{"compound": "single In atom adsorbed at a close-packed step of Cu(100)", "method": "transition-state theory on r2SCAN+rVV10", "remark": "this method missed its lab check on barriers", "adatom jump rate per path on the terrace at 25 °C [s⁻¹]": 6.1e+07, "adatom jump rate per path on the terrace at 100 °C [s⁻¹]": 5e+08, "adatom jump rate per path on the terrace at 250 °C [s⁻¹]": 5.4e+09, "adatom jump rate per path on the terrace at 400 °C [s⁻¹]": 2e+10}